{"formula": "ligand-exchange pathway from GaF3 + SiH2I2 to GaF2I + SiH2FI in the gas phase", "xc": "ωB97X-D3(BJ)", "internuclear separation of the reacting Ga–F bond in the first reactant [Å]": 1.73, "Mayer bond order (MBO) of the reactive Ga–F bond in the first reactant": 1.06, "first reactant's Hirshfeld charge on gallium [e]": 0.83, "reacting Si-I bond distance in reactant 2 [Å]": 2.41, "Si–I Mayer bond order in the second reactant (reacting bond)": 1.18, "Hirshfeld partial charge on the Si atom of the second reactant [e]": 0.24}